{"compound": "isolated slab with 6 metal-atom layers built from bulk ferroelectric Pca21 HfO2 in the (001) orientation", "system": "polar c axis, 1 × 2 in-plane cell, 2 OH⁻/H⁺ pairs (OH⁻ added to the positive face, H⁺ to the negative face), Nb_Hf and N_O co-doping at 1 and 1 per 52 Å² cell, dopants at the negative face in its outermost cation layer", "method": "r2SCAN+rVV10", "remark": "this method missed its lab check", "segregation energy from the film center, negative if favorable [eV per Nb]": -1.368}